DFT results

Co3Ga16La4 (P4/mmm, no. 123)
functional: r2SCAN meta-GGA
field gradient Vzz (La): -3.71 ×10²¹ V/m²
field gradient's asymmetry (La): 0.63
quadrupole coupling size (La): 18.5 MHz
highest NQR line (La): 3.80 MHz

Al4ScZr (F-43m, no. 216)
functional: r2SCAN meta-GGA
field gradient Vzz (Sc): 0.00 ×10²¹ V/m²
field gradient Vzz (Zr): 0.00 ×10²¹ V/m²
field gradient Vzz (Al): 0.67 ×10²¹ V/m²
field gradient's asymmetry (Al): 0.00
quadrupole coupling size (Al): 2.37 MHz
highest NQR line (Al): 0.710 MHz

LiCd2CrF8 (Cmmm)
functional: r²SCAN+U
field gradient Vzz (Cr): -1.09 ×10²¹ V/m²
field gradient's asymmetry (Cr): 0.32
quadrupole coupling size (Cr): 3.97 MHz
highest NQR line (Cr): 2.02 MHz

Rb2LiRhCl6 (P-3m1)
functional: r²SCAN+rVV10
field gradient Vzz (Rb): 2.27 ×10²¹ V/m²
field gradient's asymmetry (Rb): 0.00
quadrupole coupling size (Rb): 7.32 MHz
highest NQR line (Rb): 3.66 MHz
field gradient Vzz (Li): 0.039 ×10²¹ V/m²
field gradient's asymmetry (Li): 0.00

SrCa4Al5Sn (P-6m2)
functional: r2SCAN meta-GGA
field gradient Vzz (Sr): -2.68 ×10²¹ V/m²
field gradient's asymmetry (Sr): 0.00
quadrupole coupling size (Sr): 19.8 MHz
highest NQR line (Sr): 3.30 MHz
field gradient Vzz (Sn): 8.04 ×10²¹ V/m²
field gradient's asymmetry (Sn): 0.00

RhSr (P6_3/mmc, no. 194)
functional: r2SCAN meta-GGA
field gradient Vzz (Sr): 5.48 ×10²¹ V/m²
field gradient's asymmetry (Sr): 0.00
quadrupole coupling size (Sr): 40.4 MHz
highest NQR line (Sr): 6.74 MHz
field gradient Vzz (Rh): 12.2 ×10²¹ V/m²
field gradient's asymmetry (Rh): 0.00

Ag2La2SiSn (P3m1, no. 156)
functional: r2SCAN meta-GGA
field gradient Vzz (Sn): 0.67 ×10²¹ V/m²
field gradient's asymmetry (Sn): 0.00
field gradient Vzz (Si): -0.76 ×10²¹ V/m²
field gradient's asymmetry (Si): 0.00

Hf3ScZr2 (P-62m, no. 189)
functional: r2SCAN meta-GGA
field gradient Vzz (Sc): 1.78 ×10²¹ V/m²
field gradient's asymmetry (Sc): 0.00
quadrupole coupling size (Sc): 9.49 MHz
highest NQR line (Sc): 2.03 MHz
field gradient Vzz (Hf): 15.2 ×10²¹ V/m²
field gradient's asymmetry (Hf): 0.05